DFT results

RPBE predicts that Ru diffusion along the Σ11 (113)[1-10] symmetric tilt grain boundary in fcc Cu (remark: the same calculation in r2SCAN missed its lab check) has an energy of substitutional Ru relative to the lowest-energy Ru configuration there of 0.00 eV and an energy of the Ru–vacancy pair on the Cu lattice sites above the Ru ground-state configuration there of 0.81 eV.